Calculated properties

Calculations on Li on Al's site next to S on N's site in wurtzite AlN in P63mc (charge +1, spin 1, about Cs symmetry, nucleus: Al with 4 N at 1.86 to 1.93 Å, 1.93 Å from the atom with the most spin, mean of 2 alike) with r²SCAN on HSE06 geometries (remark: the isotropic part lacks core polarization) yield an a_iso(²⁷Al) of -11.6 MHz and a ²⁷Al dipolar hyperfine coupling b (A∥ = a_iso + 2b) of 1.02 MHz.